| Crystal | Space group | Case | Theory | Remark | Result |
|---|---|---|---|---|---|
| ordered Ga₀.₂₅Al₀.₇₅Sb | No. 31 | - | r2SCAN+rVV10 | - | bulk modulus B 57 GPa |
| rhombohedral perovskite cesium germanium chloride | - | - | r2SCAN+rVV10 | - | volume 31 A^3/atom |
| CoB (cobalt monoboride) | No. 63 | (010) surface, slab: large | r²SCAN | - | r²SCAN ΔE_ads(F) -0.12 eV |
| RaO₂ | No. 139 | - | r2SCAN+rVV10 | - | volume 18 A^3/atom |
| Ga16As15I | P3m1 | (0001) surface | r²SCAN | may be polar | surface formation energy 0.5 J m-2 |
| Tl2HfO3 | P21/m | - | r²SCAN | - | bulk modulus B 26 GPa |
| Ti15Sn4WO40 | P1 | (100) surface | r²SCAN | - | surface formation energy 1.0 J m-2 |
| Nd2W3O12 | C2/c | - | HSE | 4f levels left out | calculated smallest direct band-gap energy E_g,dir 5.40 eV |